{"formula": "Pb2ZrSnO6 (lead zirconium tin oxide)", "sg": "P4mm", "xc": "DFT (PBE)", "effective mass of electrons [m0]": 0.42}
{"formula": "β-tridymite SiO2", "sg": "P63/mmc", "case": "at 6 GPa", "xc": "DFT (r2SCAN)", "effective mass of electrons [m0]": 0.62, "measured": "SiO2 (amorphous): electron mass = 0.5 m_e (film, tunnelling effective mass, thermally grown thin oxide, Fowler-Nordheim tunnelling)"}